DFT results

| Crystal | Case | Functional | Remark | Potential energy (relative to the slab at rest and the projectile far away) [eV] |
|---|---|---|---|---|
| initially bare Si(100), with buckled dimers (p(2×2)), after adding 13.5 F per nm² | one impact of a neutral 25 eV Ar atom, incident along the normal, on a line that passes 1.99 Å from F 0.9 Å above the top and 1.23 Å from F 0.2 Å below the top, slab at 0 K, at the moment of the greatest force on the projectile | HSE06 on r2SCAN geometries | not checked against measurements; one trajectory, not a mean | 5.89 |